## CaPt$_{5}$ (space group P6/mmm, no. 191)
r2SCAN results
electron-phonon resistivity at 300 K: 17.0 μΩ·cm

## VMnPd$_{6}$ (space group P4/mmm, no. 123)
PBEsol results
electron-phonon resistivity at 300 K: 28.0 μΩ·cm